First-principles data

C diffusion along the coincidence interface of Cu(111) with two sheets of graphene, matched at 12:13 surface cells, rotated by 16.1°, graphene strained by -1.5% and -1.5% by rev-vdW-DF2 (remark: the same calculation in r2SCAN missed its lab check; an idealized interface) -> energy of the substitutional C above the most stable state of C there 0.71 eV, energy of the interstitial C above the most stable state of C there 0.00 eV
C hopping along the coincidence-site interface of Cu(111) with Si-terminated cubic 3C-SiC(111), matched at 13:9 surface cells, rotated by 13.9°, SiC strained by -1.4% and -1.4% by RPBE (remark: the same calculation in r2SCAN missed its lab check; an idealized interface) -> energy of the substitutional C above the most stable state of C there 0.51 eV, energy of the interstitial C above the most stable state of C there 0.00 eV